a-SiO$_{2}$ slab with 4.1 surface OH per nm², reaction O-H* + Ni(dmap)2 → O-Ni(dmap)* + Hdmap (Ni(dmap)2 = bis(1-dimethylamino-2-propoxo)nickel) at a full inhibitor layer of (dimethylamino)trimethylsilane (bound by SiMe3(NMe2) + H* → SiC3H9* + C2H7N; 2.8 per nm²), less one molecule per cell,, surface cell area 1.45 nm² / HSE06-D3(BJ)//r2SCAN+rVV10 (remark: not checked against measurements; one patch of a glass that a learned potential made; the slab has a lower form) / reaction energy from the separated reactants to the separated products 0.50 eV
m-HfO$_{2}$($\bar{1}$11) with surface hydroxyls present as bridging OH (2.3 nm⁻²) and terminal OH (2.3 nm⁻²), reaction [C4H9S]* + MoO2Cl2 → Cl* + [C4H9S]MoO2Cl at a full inhibitor layer of butanethiol (bound by BuSH + OH* → C4H9S* + H2O; 3.8 per nm²), surface cell area 1.31 nm² / optB88-vdW//r2SCAN+rVV10 (remark: not checked against measurements) / reaction energy from the separated reactants to the separated products 0.56 eV
bare W(110) surface, reaction Si(OH)(OtBu)3 → Si(OH)(OtBu)2* + OtBu* (Si(OH)(OtBu)3 = tris(tert-butoxy)(hydroxy)silane) at a full inhibitor layer of aniline (bound by aniline → C6H6N* + ½ H2; 2.7 per nm²), less one molecule per cell,, surface cell area 1.48 nm² / optB88-vdW//r2SCAN+rVV10 (remark: not checked against measurements) / reaction energy to the adsorbed products, relative to the separated reactants 0.27 eV
bare TiN(100), reaction Mo(cht)(CO)3 → Mo(cht)(CO)2* + CO* (and then CO leaves to the gas; Mo(cht)(CO)3 = tricarbonyl(cycloheptatriene)molybdenum) at a full inhibitor layer of pyridine (bound by pyridine → C5H4N* + ½ H2; 4.5 per nm²), less one molecule per cell,, 1.78 nm² cell / optB88-vdW//r2SCAN+rVV10 (remark: not checked against measurements) / reaction energy to the adsorbed products, relative to the separated reactants 0.74 eV / reaction energy from the separated reactants to the separated products 0.56 eV
bare Cu(110) surface, reaction [C6H6N]* + MoO2Cl2 → Cl* + [C6H6N]MoO2Cl at a full inhibitor layer of aniline (bound by aniline → C6H6N* + ½ H2; 3.7 per nm²), surface cell area 1.08 nm² / r2SCAN+rVV10 (remark: not checked against measurements) / reaction energy from the separated reactants to the separated products -0.27 eV
bare Ru(0001), reaction [C2H5S2]* + Ru(tmm)(CO)3 → [C2H5S2]Ru(tmm)(CO)2* + CO (Ru(tmm)(CO)3 = tricarbonyl(trimethylenemethane)ruthenium) at a full inhibitor layer of 1,2-ethanedithiol (bound by ethanedithiol → C2H5S2* + ½ H2; 3.2 per nm²), 1.57 nm² cell / rev-vdW-DF2//r2SCAN+rVV10 (remark: not checked against measurements) / reaction energy from the separated reactants to the separated products 0.82 eV